[r²SCAN] O-vacancy defect near the interface of an amorphous SiO2 film on amorphous InGaZnO4 (model #2), 6.4 Å into the amorphous InGaZnO4 from interface 2, total charge 0, reaction: the O vacancy + H2 → 2 H on its cations (remark: one path at one site in one model; HSE06 and r2SCAN have different tops; not checked against measurements): E_TS − E(site⁰) − E(H2, gas) = 1.64 eV
[HISS] O vacancy near the a-HfO2/monolayer-WS2 interface, 3.2 Å into the amorphous HfO2 from interface 1, total charge 0, reaction: among the atoms of the O vacancy + H2, a step that breaks Hf-H and forms Hf-H (remark: one path at one site in one model; a more direct path may be much lower; a doubtful saddle; no saddle lies above both ends; not checked against measurements): E_TS − E(site⁰) − E(H2, gas) = -0.26 eV